Calculated properties

LAK run on CsIBr6 [No. 12] (remark: doubtful: it includes the strain energy of another functional's geometry) finished: total energy with respect to the P-1 structure = 38.55 meV per atom